Simulation summary

formula; case; method; remark; result
reaction Al(CH3CH(CH2)CH3)(iPr-amd)* → Al(CH3CH(CH2)CH3)* + iPr-amd* on Al-terminated Ni2Al3(10-11); iPr-amd: N,N'-diisopropylacetamidinate; harmonic transition-state theory on optB88-vdW//rev-vdW-DF2; the same calculation in rev-vdW-DF2 missed its lab check on barriers; "base-10 logarithm of the forward reaction rate constant in s⁻¹ at 200 °C 2.0; base-10 logarithm of the forward reaction rate constant in s⁻¹ at 300 °C 4.2; base-10 logarithm of the forward reaction rate constant in s⁻¹ at 400 °C 5.7; log10 of the backward rate constant in site⁻¹ s⁻¹ at 300 °C and unit coverages 2.2"
Mo(acac)2* + H* → Mo(acac)* + Hacac* on Mo(111); Hacac: acetylacetone (enol), acac: acetylacetonate; harmonic transition-state theory on RPBE//rev-vdW-DF2; "a much lower path may exist; only an estimate, as no saddle converged"; "log10 of the forward rate coefficient in s⁻¹ per surface site at 200 °C, for unit coverages of the reactants -35.3; log10 of the forward rate coefficient in s⁻¹ per surface site at 300 °C, for unit coverages of the reactants -26.9; log10 of the forward rate coefficient in s⁻¹ per surface site at 400 °C, for unit coverages of the reactants -21.0; log10 of the backward rate constant in site⁻¹ s⁻¹ at 300 °C and unit coverages -18.0"
elementary step CH3CH2OH* ⟶ CH3CH2O* + H* on a Ru(0001) surface precovered with 1,5-cyclooctadiene at 1.3 nm⁻²; 1.59 nm² cell, cod: 1,5-cyclooctadiene; harmonic transition-state theory on RPBE//rev-vdW-DF2; the reactant is unbound in this method, so this means little; "base-10 logarithm of the forward reaction rate constant in s⁻¹ at 200 °C 7.0; base-10 logarithm of the forward reaction rate constant in s⁻¹ at 300 °C 8.0; base-10 logarithm of the forward reaction rate constant in s⁻¹ at 400 °C 8.6"
Langmuir–Hinshelwood step acac(a) + H2O(a) → Hacac(a) + OH(a) over Ir(100); Hacac: acetylacetone (enol), acac: acetylacetonate; harmonic transition-state theory on rev-vdW-DF2; this method missed its lab check on barriers; "log10 of the forward rate coefficient in s⁻¹ per surface site at 200 °C, for unit coverages of the reactants 6.0; log10 of the forward rate coefficient in s⁻¹ per surface site at 300 °C, for unit coverages of the reactants 6.8; log10 of the forward rate coefficient in s⁻¹ per surface site at 400 °C, for unit coverages of the reactants 7.4; log10 of the backward rate constant in site⁻¹ s⁻¹ at 300 °C and unit coverages 6.1"
reaction Rh(MeCp)* → Rh* + (MeCp)* on Rh(100); -; harmonic transition-state theory on rev-vdW-DF2; "this method missed its lab check on barriers; a ligand is bound by another atom than usual; an adsorbate's ring lies on the surface, and has nearly left its metal"; "base-10 logarithm of the forward reaction rate constant in s⁻¹ at 200 °C 10.8; base-10 logarithm of the forward reaction rate constant in s⁻¹ at 300 °C 11.1; base-10 logarithm of the forward reaction rate constant in s⁻¹ at 400 °C 11.4"
reaction Sc(Me-amd)3* + H* → Sc(Me-amd)2* + HMe-amd* on Sc/Si-terminated ScSi(010) (axes c < a < b); HMe-amd: N,N'-dimethylacetamidine, Me-amd: N,N'-dimethylacetamidinate; harmonic transition-state theory on r2SCAN+rVV10//rev-vdW-DF2; "the same calculation in rev-vdW-DF2 missed its lab check on barriers; the saddle is only one stage's, and another may be higher; DFT didn't follow the whole path"; "log10 of the forward rate coefficient in s⁻¹ per surface site at 200 °C, for unit coverages of the reactants -4.4; log10 of the forward rate coefficient in s⁻¹ per surface site at 300 °C, for unit coverages of the reactants -1.4; log10 of the forward rate coefficient in s⁻¹ per surface site at 400 °C, for unit coverages of the reactants 0.8; log10 of the backward rate constant in site⁻¹ s⁻¹ at 300 °C and unit coverages 4.9"
the reaction MoOBr* → MoBr* + O* on Si-terminated Mo3Si(110) precovered with 8.9 O per nm²; 1.35 nm² cell; harmonic transition-state theory on RPBE//rev-vdW-DF2; "the surface itself rearranges; the layer has a lower arrangement that the search missed; the layer rearranges into a higher form than its reference, and a lower one may exist"; "base-10 logarithm of the forward reaction rate constant in s⁻¹ at 200 °C 5.7; base-10 logarithm of the forward reaction rate constant in s⁻¹ at 300 °C 7.0; base-10 logarithm of the forward reaction rate constant in s⁻¹ at 400 °C 7.9"
bond scission in SiH3Cl* yielding SiH3* + Cl* on Si-terminated TaSi2(10-12) after adsorption of an additional 11.8 Si atoms nm⁻²; simulation cell of 1.53 nm² in the surface plane; harmonic transition-state theory on optB88-vdW//rev-vdW-DF2; the same calculation in rev-vdW-DF2 missed its lab check on clean surfaces' barriers; "base-10 logarithm of the forward reaction rate constant in s⁻¹ at 200 °C 6.4; base-10 logarithm of the forward reaction rate constant in s⁻¹ at 300 °C 7.3; base-10 logarithm of the forward reaction rate constant in s⁻¹ at 400 °C 8.0; log10 of the backward rate constant in site⁻¹ s⁻¹ at 300 °C and unit coverages -2.0; log10 of the reactive sticking probability at 300 °C -3.9"
bond scission SiH2Cl2* → SiH2Cl* + Cl* on Ru/Si-terminated CsCl-structure RuSi(110) bearing 3.1 coadsorbed PF3 per nm²; simulation cell of 0.97 nm² in the surface plane; harmonic transition-state theory on optB88-vdW//rev-vdW-DF2; "the same calculation in rev-vdW-DF2 missed its lab check on clean surfaces' barriers; it may split as it lands; the barrier may be too high, as the path starts above the reactants' lowest state"; "base-10 logarithm of the forward reaction rate constant in s⁻¹ at 200 °C 4.4; base-10 logarithm of the forward reaction rate constant in s⁻¹ at 300 °C 5.8; base-10 logarithm of the forward reaction rate constant in s⁻¹ at 400 °C 6.8"
reaction Cu(P(CH3)3)(Cp)* → Cu(Cp)* + P(CH3)3* on Al/Cu-terminated η2-CuAl(001) (axes b < c < a); -; harmonic transition-state theory on r2SCAN+rVV10//rev-vdW-DF2; the same calculation in rev-vdW-DF2 missed its lab check on barriers; "base-10 logarithm of the forward reaction rate constant in s⁻¹ at 200 °C 10.8; base-10 logarithm of the forward reaction rate constant in s⁻¹ at 300 °C 11.1; base-10 logarithm of the forward reaction rate constant in s⁻¹ at 400 °C 11.3; log10 of the backward rate constant in site⁻¹ s⁻¹ at 300 °C and unit coverages 4.4; log10 of the reactive sticking probability at 300 °C 0.0"
reaction AlH2(acac)* → AlH(acac)* + H* on Al-terminated NiAl(100); acac: acetylacetonate; harmonic transition-state theory on optB88-vdW//rev-vdW-DF2; "the same calculation in rev-vdW-DF2 missed its lab check on barriers; a bond is so stretched that an adsorbate may be little more than its pieces"; "base-10 logarithm of the forward reaction rate constant in s⁻¹ at 200 °C 10.1; base-10 logarithm of the forward reaction rate constant in s⁻¹ at 300 °C 10.7; base-10 logarithm of the forward reaction rate constant in s⁻¹ at 400 °C 11.1"
reaction ZrF* + H* → Zr* + HF* on Si-terminated ZrSi2(021) (axes c < a < b); -; harmonic transition-state theory on rev-vdW-DF2; "this method missed its lab check on barriers; the saddle is only one stage's, and another may be higher; DFT didn't follow the whole path"; "log10 of the forward rate coefficient in s⁻¹ per surface site at 200 °C, for unit coverages of the reactants -15.1; log10 of the forward rate coefficient in s⁻¹ per surface site at 300 °C, for unit coverages of the reactants -10.1; log10 of the forward rate coefficient in s⁻¹ per surface site at 400 °C, for unit coverages of the reactants -6.5; log10 of the backward rate constant in site⁻¹ s⁻¹ at 300 °C and unit coverages 12.1"
the reaction Co(acac)2* → Co(acac)* + acac* on Si-terminated CoSi2(111) precovered with 5.4 Cl per nm²; 1.49 nm² cell, acac: acetylacetonate; harmonic transition-state theory on rev-vdW-DF2; "this method missed its lab check on clean surfaces' barriers; a lower path may have been missed; DFT didn't follow the whole path; may be too fast, as any rise to the separated fragments isn't counted"; "base-10 logarithm of the forward reaction rate constant in s⁻¹ at 200 °C 10.1; base-10 logarithm of the forward reaction rate constant in s⁻¹ at 300 °C 10.7; base-10 logarithm of the forward reaction rate constant in s⁻¹ at 400 °C 11.2; log10 of the reactive sticking probability at 300 °C, assuming no blocking by the layer 0.0"
step ZrF4* + AlI2* → AlFI2* + ZrF3* on ZrAl3(110) (D0_23 structure, Al-terminated); -; harmonic transition-state theory on rev-vdW-DF2; this method missed its lab check on barriers; "log10 of the forward rate coefficient in s⁻¹ per surface site at 200 °C, for unit coverages of the reactants 4.5; log10 of the forward rate coefficient in s⁻¹ per surface site at 300 °C, for unit coverages of the reactants 6.1; log10 of the forward rate coefficient in s⁻¹ per surface site at 400 °C, for unit coverages of the reactants 7.2; log10 of the backward rate constant in site⁻¹ s⁻¹ at 300 °C and unit coverages 10.4"
Al(Me-amd)(CH3)2* → Al(CH3)2* + Me-amd* on Al/Ru-terminated RuAl(110); Me-amd: N,N'-dimethylacetamidinate; harmonic transition-state theory on RPBE//rev-vdW-DF2; further bonds break past the saddle; "base-10 logarithm of the forward reaction rate constant in s⁻¹ at 200 °C 12.6; base-10 logarithm of the forward reaction rate constant in s⁻¹ at 300 °C 12.6; base-10 logarithm of the forward reaction rate constant in s⁻¹ at 400 °C 12.7; log10 of the backward rate constant in site⁻¹ s⁻¹ at 300 °C and unit coverages 6.1; log10 of the reactive sticking probability at 300 °C -9.4"
the reaction HCl* → Cl* + H* on Si-terminated tetragonal WSi2(112) precovered with 8.0 Cl per nm²; 1.24 nm² cell; harmonic transition-state theory on r2SCAN+rVV10//rev-vdW-DF2; "the same calculation in rev-vdW-DF2 missed its lab check on clean surfaces' barriers; the surface itself rearranges; the layer rearranges into a lower form than its reference; the layer has a lower arrangement that the search missed; counts from the reactant's rearranged layer; may include a further rebuilding of the surface"; "base-10 logarithm of the forward reaction rate constant in s⁻¹ at 200 °C 5.7; base-10 logarithm of the forward reaction rate constant in s⁻¹ at 300 °C 6.6; base-10 logarithm of the forward reaction rate constant in s⁻¹ at 400 °C 7.3"